Simulation summary

ScZnIn2 in Cmcm / r2SCAN meta-GGA / plasma frequency ω_p 4.38 eV / root-mean-square Fermi velocity 6.99 ×10⁵ m/s / bulk resistivity × electron mean free path 19.0 ×10⁻¹⁶ Ω m² / min. plasma freq. 4.21 eV / maximum plasma frequency 4.46 eV / resistivity scaling figure of merit ρλ for the best axis 18.3 ×10⁻¹⁶ Ω m²
Ga4Mg3Zn4 in Immm / r2SCAN meta-GGA / plasma frequency ω_p 7.04 eV / root-mean-square Fermi velocity 11.6 ×10⁵ m/s / bulk resistivity × electron mean free path 12.4 ×10⁻¹⁶ Ω m² / min. plasma freq. 4.29 eV / maximum plasma frequency 9.30 eV / resistivity scaling figure of merit ρλ for the best axis 8.26 ×10⁻¹⁶ Ω m²